[HSE06 hybrid DFT] TaMn2B4 (Immm), (010) slab, thickness t = 6.2 Å: calculated energy band gap = 0.00 eV
[rVV10] ordered Sn0.5Ge0.5S0.5Se1.5 (Cm), two-dimensional (2D) nanosheet, 1-layer-thick film (remark: doubtful): EA = 5.75 eV
[DFT (PBEsol)] ordered Hg0.5Zn0.5S, slab model of the (110) surface, thickness ≈ 8 Å, indices referred to the ordered cell, Se substituted for the outermost S: IP = 5.67 eV
[HSE06 hybrid DFT] Sc2NiAl4Si2 (I4/mmm), (101) surface, 7.8 Å film: density of states within about 0.2 eV of the Fermi energy = 0.361 states/eV per atom
[mBEEF] EuZn2SiGe (Cmcm): calculated energy band gap = 0.00 eV
[r2SCAN meta-GGA] Ag3AuC4N4S4 (P1): average distance between each Au atom and its closest neighbour = 2.003 angstrom
[DFT (PBEsol)] VRh6Ga (P4/mmm), v_Rh^{0} (next to 2 Ga, 8 Rh and 2 V), 32 atoms per supercell, pure elements as reference: formation energy = 2.33 eV
[r2SCAN meta-GGA] CsAu2P (Cmcm), (010) slab, thickness t = 14.4 Å: surface energy σ = 0.18 J m-2
[DFT (PBEsol)] ordered Mg0.5Cd0.25Hg0.25Se (Cm): hole eff. mass (directional harmonic avg.) = 0.196 mₑ, ΔE_mix vs. R3m Cd3HgSe4 and R3m Mg3HgSe4 = 1.272 meV atom⁻¹
[r2SCAN meta-GGA] MgZn3S3Se (P3m1), (11-20) surface, 3.9 Å film: EA = 2.95 eV
[DFT (PBEsol)] K2BaBiH (P2/m), La substituting for Ba, 1 in 6 (remark: doubtful): substitution energy E_sub = 0.81 eV
[evGW0@r2SCAN] Ge2TiSiO8 (Pmmm): calculated energy band gap = 3.98 eV
[HSE06 hybrid DFT] WRh3 (P63/mmc), Sr substituting for Rh, 5.56% Sr: density of states within about 0.4 eV of the Fermi energy = 0.512 states/eV per atom
[r2SCAN meta-GGA] RhCu3 (I4/mmm): density of states within about 0.4 eV of the Fermi energy = 0.792 states/eV per atom
[PET-OMat-S (machine-learned potential)] Ba2GaSi3 (Fmmm), V_Ga^{0}, 24 atoms per supercell, pure elements as reference: formation energy = 0.71 eV
[r2SCAN meta-GGA] Sc2InS, slab model of the (11-20) surface, ~9 Å thick, indexed on the ordered crystal's axes: work function = 2.84 eV
[r2SCAN meta-GGA] Ca2Pd2Au3 (C2/m), (001) slab, thickness t = 12.8 Å: mean nearest-neighbour (NN) spacing = 2.753 angstrom, film thickness (nucleus to nucleus) = 12.05 angstrom, shortest interatomic distance = 2.703 angstrom
[DFT (PBEsol)] Ga2AlAs3 (Cc), (010) slab, thickness t = 3.5 Å: IP = 5.42 eV
[r2SCAN meta-GGA] Ti6GaC (R-3), N_C, 1 in every 4 substituted: lattice parameter a = 7.801 angstrom, length of lattice vector c = 7.038 angstrom, ⟨d⟩ from the doped site to its 6 NNs = 2.057 angstrom, atomic volume change ΔΩ/Ω0 = -0.548 %
[DFT (PBEsol)] Ba2RuFeO6 (Fm-3m), Mn_Fe, 1 in every 4 substituted (remark: not the ground state): substitution energy E_sub = -1.09 eV
[r2SCAN meta-GGA] Nb5GaSn2 (C2/c), (001) slab, thickness t = 11.5 Å: density of states within about 0.2 eV of the Fermi energy = 0.658 states/eV per atom
[r2SCAN meta-GGA] ilmenite-type ZnSnO3 (R-3), Fe_Zn, 1 in every 8 substituted: lattice parameter a = 5.308 angstrom, length of lattice vector c = 14.05 angstrom, ⟨d⟩ from the doped site to its 6 NNs = 2.156 angstrom, atomic volume change ΔΩ/Ω0 = 0.274 %
[r2SCAN meta-GGA] Sr5Cu3 (Fmmm), V_Cu^{0} (8-fold site), 32-atom host supercell: density of states within about 0.4 eV of the Fermi energy = 0.717 states/eV per atom
[r2SCAN meta-GGA] FrAt (Pm-3m), V_At^{0}, 32-atom host supercell (remark: doubtful: the moment doesn't fit the electron count, so bands are partly filled on this k-mesh): cell spin magnetic moment = 0.768 μ_B, largest local spin magnetic moment μ_spin = 0.007 μ_B
[HSE06 hybrid DFT] V2W (Fd-3m), Mn_V, 1 in every 16 substituted: density of states within about 0.4 eV of the Fermi energy = 0.486 states/eV per atom
[DFT (PBEsol)] CrNiP (Pnma), (010) slab, thickness t = 7.0 Å (remark: not the ground state): density of states within about 0.2 eV of the Fermi energy = 0.780 states/eV per atom, spin polarization near the Fermi level = 15.17 %, largest local spin magnetic moment μ_spin = 2.851 μ_B
[rev-vdW-DF2] Sr2Ag2In, (101) film, about 9 Å thick (on the ordered crystal's own axes): density of states within about 0.2 eV of the Fermi energy = 0.634 states/eV per atom
[r2SCAN meta-GGA] BaCu2O2 (I41/amd), Mn_Cu, 1 in every 12 substituted: cell spin magnetic moment = 4 μ_B, largest local spin magnetic moment μ_spin = 3.411 μ_B
[DFT (PBEsol)] ZrTaSi (I4/mmm), (001) slab, thickness t = 21.9 Å: density of states within about 0.2 eV of the Fermi energy = 0.639 states/eV per atom
[r2SCAN meta-GGA] MoCr4Pt (F-43m), Fe_Cr, 1 in every 16 substituted: density of states within about 0.4 eV of the Fermi energy = 0.879 states/eV per atom
[r2SCAN meta-GGA] TiNiGa (P-62m), (10-10) slab, thickness t = 11.6 Å: mean nearest-neighbour (NN) spacing = 2.459 angstrom, film thickness (nucleus to nucleus) = 10.11 angstrom, shortest interatomic distance = 2.407 angstrom
[HSE06 hybrid DFT] Ca2Rh4AlSi3 (C222): density of states within about 0.4 eV of the Fermi energy = 0.343 states/eV per atom